Computed values

- clean (110) surface of molybdenum in comparison with amorphous SiO2 bearing 4.1 OH per square nanometer, initial uptake of MoO2Cl2 after the inhibitor hexamethyldisilazane (100 Pa; a full layer wherever it stays), gas-phase precursor at a pressure of 10 Pa: transition-state theory on optB88-vdW//r2SCAN+rVV10 (no better than guessing on published processes) (remark: r2SCAN+rVV10 missed its lab check on sticking probabilities; first steps on ideal surfaces, not a film's selectivity; one patch of a glass that a learned potential made; the reference surface relaxed to a lower form; the slab has a lower form; this approach missed its lab check on selectivity) log10 of the uptake rate on Mo(110) over that on SiO2 (250 °C) 12.0